Si (Fd-3m), Ir dopant on the Si lattice site at the Shockley partial with 30° between its line and Burgers vector, Burgers vector 1/6⟨112⟩, line along ⟨110⟩, glide plane (111), core structure: glide set, with its core atoms paired along the line, one defect per 15.4 Å of line; r2SCAN (remark: this method missed its lab check); binding energy to the dislocation (positive = attractive) for a mid-gap Fermi level, charge state -1 at the core and +1 in the bulk 0.50 eV; defect–dislocation binding energy for q = +1, positive for attraction 0.06 eV; defect–dislocation binding energy for q = 0, positive for attraction 0.40 eV; defect–dislocation binding energy for q = -1, positive for attraction 0.93 eV